Calculated properties

We ran PBEsol on neutral Pt_Au (site 2 of 3) in Cu3Au2Pt (space group C2/m) (supercell size: 36 atoms, reference: pure elements) and found that its E_f is -0.18 eV.
We ran PBEsol on a neutral Sn-on-Si antisite (site 4 of 5) in SnSi5C3Ge3 (space group Pmm2) (48-atom cell) and found that its electronic DOS in a window of about ±0.4 eV centered on the Fermi energy is 0.140 states/eV per atom.
When neutral V_F (next to 1 Cl and 5 Cs) in Cs2BrClF2 (space group I4mm) (30-atom supercell) is calculated with mTASK, the total magnetization of the cell is 0.999 Bohr magnetons and the max. atomic spin moment ms is 0.514 Bohr magnetons.
We ran PBEsol+SOC on Ba_Rb (4-fold site) in PdRb2O2 (space group Cmc21) (1/12 substitution) and found that its total magnetization of the cell is 0.996 Bohr magnetons, its max. atomic spin moment ms is 0.270 Bohr magnetons and its maximum absolute site-resolved orbital moment m_orb is 0.021 Bohr magnetons.
When InCo4S8 (space group F-43m) is calculated with LDA, the calculated energy gap is 0.00 eV.
We ran MACE-MPA-0 (machine-learned potential) on a neutral N interstitial in ScAl5N6 (space group P3m1) (48-atom cell, from the pure elements) and found that its E_f is 2.56 eV.
We ran HSE06 on a (100) thin film of PdMgSr (thickness ≈ 8 Å, Au substituted for the outermost Pd) and found that its workfunction is 3.55 eV.
When neutral Te_i in SnGe5Te6 (space group Pm) (supercell size: 24 atoms, reference: pure elements) is calculated with LDA (remark: doubtful: it includes the strain energy of another functional's geometry), the E_f is 1.46 eV.